According to Stillinger-Weber (force field), Hg3Zn5S5Se3 in P3m1 (remark: without LO-TO splitting) has a highest Γ-point phonon frequency of 449 1/cm.